Calculated properties

[r²SCAN] Ta in Im-3m, in shear on (110) along [001], other stresses relaxed (remark: past the first instability in r2SCAN): length of the most stretched Ta–Ta bond at 38.5% shear strain = 3.530 Å